Calculated properties

Task: estimate the PBEsol ΔSCF on r²SCAN+rVV10 geometries result for a Br atom (bonded to B; accepting 2 H bonds from O; one of 3 alike) of intact adsorbed BBr3 on hydroxylated α-Al₂O₃(0001) (15.3 bridging OH/nm²) (0.73 nm⁻² coverage) (remark: not checked against measurements; a bond of the surface opens).
Answer: core-level Br 3d5/2 binding-energy shift (relative to Br bonded to B in gaseous BBr3) -3.10 eV